LiInGa4Se8 in P-42m by DFT-PBEsol (remark: without LO-TO splitting) → highest-frequency Γ mode without LO–TO splitting 365 cm-1